a reaction intermediate along the gas-phase insertion pathway from MoI4 and SiF2 to Mo(SiF2I)I3 (triplet, with both the old and the new bonds, off the path) was studied in ωB97X-D3(BJ), where its Mo-I distance (bond that the reaction breaks) equals 2.73 Å, its Mo-I Mayer bond order (bond that the reaction breaks) equals 0.79, its Mo-Si distance (bond that the reaction forms) equals 2.35 Å, its Mo-Si Mayer bond order (bond that the reaction forms) equals 0.97, its Si-I distance (bond that the reaction forms) equals 2.55 Å and its Si-I Mayer bond order (bond that the reaction forms) equals 0.72.